With r2SCAN meta-GGA, we obtain for SrGeOS in Pbcm (T = 600 K) a cubic forces at classical thermal displacements percent of harmonic of 26, a four phonon percent of heat carrying phonons scattering of 11 and a tunnelling percent of conductivity of 9. With r2SCAN meta-GGA, we obtain for alpha-Ga₄GeO₈ a rms displacement along one axis (O, 0 K) of 5.2 pm, a rms displacement along one axis (O, 300 K) of 7.4 pm, a rms displacement along one axis (Ga, 0 K) of 3.5 pm, a rms displacement along one axis (Ga, 300 K) of 6.3 pm, a rms displacement along one axis (Ge, 0 K) of 3.3 pm and a rms displacement along one axis (Ge, 300 K) of 5.9 pm. Calculations on Zn2VO(PO4)2 in I4cm with r2SCAN+U yield a rms displacement along one axis at 0 K (Zn) of 0.045 Å, a rms displacement along one axis at 0 K (V) of 0.043 Å, a rms displacement along one axis at 0 K (P) of 0.042 Å and a rms displacement along one axis at 0 K (O) of 0.065 Å. With r2SCAN meta-GGA, we obtain for lithium metatantalate in P1̄ a highest polar longitudinal frequency of 809 cm-1. Calculations on AlGeTe in R3̄m (T = 300 K) with r2SCAN+rVV10 yield a lattice thermal conductivity of 19 W/(m K), an isotopically pure lattice thermal conductivity of 22 W/(m K), a lattice thermal conductivity in 100 nm grains of 8.5 W/(m K), a lattice thermal diffusivity of 14 mm²/s, an isochoric heat capacity of 1.35 MJ/(m³ K) and a heat capacity weighted anharmonic linewidth percent of frequency of 0.40. With GGA-PBEsol, we obtain for Ba2LuIrO6 in Fm-3m a resistivity at 300 K of 71.0 μΩ cm. Calculations on MnMoTeO6 in P21212 with r2SCAN+U+rVV10 and HSE06 yield a largest longitudinal e of 0.23 C/m², a largest longitudinal d of 4.8 pC/N, a largest shear d of 15.2 pC/N, a size of hydrostatic d of 0.0 pC/N, a largest longitudinal g of 33.7 mV m/N and a largest thickness coupling k2 of 0.4 %. With r2SCAN meta-GGA, we obtain for RuBiS in P2₁/c (T = 600 K) a lattice thermal conductivity of 7.4 W/(m K), an isotopically pure lattice thermal conductivity of 7.4 W/(m K), a lattice thermal conductivity in 100 nm grains of 3.4 W/(m K), a lattice thermal diffusivity of 3.6 mm²/s, an isochoric heat capacity of 2.05 MJ/(m³ K) and a heat capacity weighted anharmonic linewidth percent of frequency of 1.4. With r2SCAN+SOC, we obtain for conduction-band electrons in TaAlS₄ in P2/m (remark: The undoped crystal's own electrons and holes change the coefficient by 10 μV/K or more up to 10¹⁸ per cm³ at 300 K, up to 10¹⁹ at 600 K and up to 10²⁰ at 900 K, and the second set's often at heavier doping and lower temperature too. Those values hang on the gap, and on giving electrons and holes the same relaxation time. r2SCAN usually makes a gap too narrow. HSE06 gives these bands a gap of 0.55 eV) a Seebeck coefficient at 900 K (doping 1e+18 per cm³) of -89 μV/K, a Seebeck coefficient at 900 K (doping 1e+19 per cm³) of -109 μV/K, a Seebeck coefficient at 900 K (doping 1e+20 per cm³) of -181 μV/K and a Seebeck coefficient at 900 K (doping 1e+21 per cm³) of -74 μV/K. Calculations on Na₃B₃O₈H₄ in Cc with r2SCAN meta-GGA (remark: signs depend on the cell's orientation) yield a piezoelectric stress coefficient (e11) of -0.45 C/m², a piezoelectric stress coefficient (e12) of -0.16 C/m², a piezoelectric stress coefficient (e13) of -0.44 C/m², a piezoelectric stress coefficient (e15) of -0.07 C/m², a piezoelectric stress coefficient (e24) of 0.01 C/m² and a piezoelectric stress coefficient (e26) of -0.18 C/m². Calculations on rhombohedral trinickel disulphide with r2SCAN meta-GGA yield a resistivity at 300 K of 18.0 μΩ cm. Calculations on TmLiKF₅ in P2₁/c with r2SCAN meta-GGA yield a rms displacement along one axis at 298 K (K) of 0.114 Å, a rms displacement along one axis at 298 K (Li) of 0.120 Å, a rms displacement along one axis at 298 K (Tm) of 0.076 Å and a rms displacement along one axis at 298 K (F) of 0.110 Å. With r2SCAN meta-GGA, we obtain for LaOSe in Cmce (at 600 K) a lattice thermal conductivity within one 100 nm grain (a) of 0.67 W/(m K), a lattice thermal conductivity within one 100 nm grain (b) of 1.7 W/(m K) and a lattice thermal conductivity within one 100 nm grain (c) of 1.6 W/(m K). Calculations on molybdic anhydride in R3c with r2SCAN meta-GGA yield a powder d of 34.1 pm/V, a largest d with pump and harmonic polarised alike of 45.0 pm/V and a Miller ratio of 0.452 pm/V. Calculations on Ag2CuPS4 in I-4 with r2SCAN+SOC yield a undoped carriers of each sign (900 K) of 1.1e+16 per cm³. Calculations on half-Heusler SnCoV (T = 300 K) with r2SCAN meta-GGA yield a cubic forces at classical thermal displacements percent of harmonic of 14, a four phonon percent of heat carrying phonons scattering of 8 and a tunnelling percent of conductivity of 1. Calculations on Y₃VO₈H₃ in P2₁/m with r2SCAN+U yield a vibrational free energy (50 K) of 114 meV/atom, a vibrational free energy (100 K) of 113 meV/atom, a vibrational free energy (200 K) of 106 meV/atom, a vibrational free energy (298 K) of 92 meV/atom, a vibrational free energy (600 K) of 18 meV/atom and a vibrational free energy (1000 K) of -131 meV/atom. Calculations on gahnite (zinc aluminate) with r2SCAN meta-GGA yield an electronic permittivity of 3.22, an ionic permittivity of 5.38, a refractive index of 1.80, a birefringence of 0.000, a reflectance below the gap of 0.081 and an electronic polarisability of 6.70 Å³ per formula unit. Experimentally, ZnAl2O4 (Fd-3m) has a refractive index of 1.805 (spinel, at 589 nm, artificial). With r2SCAN+rVV10, we obtain for Zn₂BaAs₂ in Fddd (T = 300 K) a cubic forces at classical thermal displacements percent of harmonic of 23, a four phonon percent of heat carrying phonons scattering of 7 and a tunnelling percent of conductivity of 10. With HSE06+SOC, we obtain for ordered In₀.₇₅Al₀.₂₅N in Cm a undoped Seebeck coefficient (best conducting, 900 K) of -570 μV/K, a undoped Seebeck coefficient (second, 900 K) of -730 μV/K and a undoped Seebeck coefficient (third, 900 K) of -645 μV/K. With r2SCAN+rVV10, we obtain for GaSiTe in R3̄m a rms displacement along one axis at 298 K (Ga) of 0.113 Å, a rms displacement along one axis at 298 K (Si) of 0.102 Å and a rms displacement along one axis at 298 K (Te) of 0.111 Å. With r2SCAN meta-GGA, we obtain for Ti₂NiS₄ in C2/m a mean phonon frequency (Ni) of 133 cm-1, a mean phonon frequency (Ti) of 200 cm-1 and a mean phonon frequency (S) of 274 cm-1. Calculations on TiCaN₂ in Pmmn with r2SCAN+SOC (remark: The undoped crystal's own electrons and holes change the coefficient by 10 μV/K or more up to 10¹⁸ per cm³ at 900 K, and the second set's often at heavier doping and lower temperature too. Those values hang on the gap, and on giving electrons and holes the same relaxation time. r2SCAN usually makes a gap too narrow. HSE06 gives these bands a gap of 1.84 eV) yield a undoped conductivity over relaxation time (a, 600 K) of 0.00028 ×10¹⁸ per Ω m s, a undoped conductivity over relaxation time (a, 900 K) of 0.017 ×10¹⁸ per Ω m s, a undoped conductivity over relaxation time (b, 600 K) of 0.00023 ×10¹⁸ per Ω m s, a undoped conductivity over relaxation time (b, 900 K) of 0.014 ×10¹⁸ per Ω m s, a undoped conductivity over relaxation time (c, 600 K) of 2.2e-05 ×10¹⁸ per Ω m s and a undoped conductivity over relaxation time (c, 900 K) of 0.0011 ×10¹⁸ per Ω m s. Calculations on ZnDyCsTe₃ in Cmcm (T = 300 K) with r2SCAN+rVV10 yield a lattice thermal conductivity (a) of 1.8 W/(m K), a lattice thermal conductivity (b) of 0.47 W/(m K) and a lattice thermal conductivity (c) of 1.1 W/(m K).